Computed values

crystal, symmetry, case, functional, remark, energy change of the overall reaction per etched atom [eV]
fluorinated (-111) surface of monoclinic HfO2 with 18.3 F atoms per nm², -, "reaction Hf* + 4 F* + 2 CH3COOH(g) → Hf vacancy + HfF2(CH3COO)2(g) + 2 HF(g) at a top Hf atom (originally bonded to 6 F; already out on the surface, 6.3 Å from its lattice site), for a reconstructed variant of the surface, lateral cell area 1.31 nm²", r2SCAN+rVV10, "this method missed its lab check on which materials etch; the surface has many rebuilt forms, and lower ones may exist; the surface is metastable, as it has a lower form", 2.66
bulk Y2O3, Ia-3, etch reaction 1/2 Y2O3(s) + 3 HCl(g) + en(g) → YCl3(en)(g) + 1.5 H2O(g) (en = ethylenediamine), HSE06-D3(BJ)//r2SCAN+rVV10, only r2SCAN+rVV10 has a lab check's verdict, -1.18